DFT results

At the r2SCAN meta-GGA level, tetragonal Mn4MgGe3 in P4/nmm, #129 shows a maximum local moment m_max of 4.05 Bohr magnetons, a saturation magnetisation μ_0M_s of 0.00 T, an abs(P(EF)) of 0.00 % and an energy of the lowest non-ferromagnetic order relative to the ferromagnetic state of -78 meV per magnetic atom.
At the r2SCAN meta-GGA level, tetragonal In in I41/amd, #141 shows a crystallographic density Dx of 7.05 g/cm³, an E_coh per atom of 2.40 eV per atom and a DOS(EF) of 0.432 per eV per atom. In the lab, In (face-centred tetragonal, I4/mmm) shows a density of 7.31 g/cm³ (293 K). In the lab, In (tetragonal, I4/mmm) shows a cohesive energy of 2.52 eV per atom.
According to r2SCAN meta-GGA, hexagonal WFe5Ba5RbO16 in P63mc, #186 has a volume per atom of 14.9 Å3/atom.
At the r2SCAN+rVV10 level, 2H-NbS2 in P63/mmc, #194 shows a crystallographic density Dx of 4.45 g/cm³ and an energy above the convex hull of competing phases of -2 meV/atom. As measured, it has a density of 4.41 g/cm³ (hexagonal).